| Compound | Space group | Method | Result |
|---|---|---|---|
| SrZnIO$_{6}$ | P312 | r2SCAN | zinc site moment 0.14 μ_B; oxygen site moment 0.14 μ_B |
| AgPd(BF$_{4}$)$_{2}$ | C2/m | r2SCAN | palladium site moment 0.79 μ_B |